BEEF-vdW on rescaled rev-vdW-DF2 geometries gives Pd in place of one Co atom 4.1 Å below the Al/Co-terminated CoAl(110) surface (remark: the same calculation in rev-vdW-DF2 missed its lab check on pure metals) a substitution energy (Pd taken from solid Pd, Co returned to ferromagnetic solid Co) of -0.04 eV.

rev-vdW-DF2//r²SCAN+rVV10 gives the removal of one surface atom as H2O(g) on otherwise bare amorphous HfO2 slab carrying 10.0 adsorbed HCl per nm² (surface unit cell of 1.20 nm²) (remark: not checked against measurements; a rebuilt layer, which a real surface needn't reach; an upper bound; one patch of a glass that a learned potential made) a removal energy (at the easiest site found, with any ligands taken from the surface) of 1.05 eV.